First-principles data

Task: estimate the r2SCAN+rVV10 result for CH3O4PZn [#148].
Answer: me* (DOS) 1.1 m₀, effective density of states at the conduction band edge at 300 K 2.8e+19 cm^-3, E_CB2 − E_CB1 0.96 eV, effective mass (holes) 6.8 m₀, valence band DOS mass 11 m₀ and effective density of states in the valence band at 300 K 8.9e+20 cm^-3

Q: What does r2SCAN give for La4IrPt3 [Pmm2]?
A: The mean Bader effective charge QB of La is 1.48 e, the mean Bader effective charge QB of Ir is -1.55 e and the mean Bader effective charge QB of Pt is -1.46 e.

Q: What does r2SCAN+U give for Ca2UF8 [#139]?
A: The formation enthalpy is -4.10 eV/atom.

Task: estimate the r2SCAN result for Ir2ZnIn4 [#166].
Answer: optical dielectric constant (real part, 633 nm) -5.7 and imaginary part of the dielectric constant at a wavelength of 633 nm 17

Task: estimate the r2SCAN result for β-V2N.
Answer: unscreened free-carrier plasma energy ħω_p 3.52 eV, minimum unscreened plasma energy over polarizations 3.26 eV, energy of the lowest plasmon mode 13.94 eV, solar absorptance of an opaque sample 40 %, visible light transmittance of a 10 nm film 15 % and hyperbolic window width 0.00 eV

Task: estimate the r2SCAN with spin–orbit coupling result for C7H5BrClNO2 [P1].
Answer: spin splitting of the valence band 12 meV, valence-band spin-splitting strength αv 0.07 eV Å and conduction-band spin splitting 0.00 meV

Task: estimate the r2SCAN result for CaPd2Ag3 [#191].
Answer: mean Bader effective charge QB of Ca 1.46 e, mean Bader effective charge QB of Pd -0.51 e and mean Bader effective charge QB of Ag -0.15 e

Task: estimate the r2SCAN result for MgZn6Ga2 [#71] (remark: elastically unstable).
Answer: second-order elastic constant C11 51.4 GPa, second-order elastic constant C12 61.3 GPa, second-order elastic constant C13 61.2 GPa, second-order elastic constant C22 94.5 GPa, second-order elastic constant C23 57.8 GPa and second-order elastic constant C33 125 GPa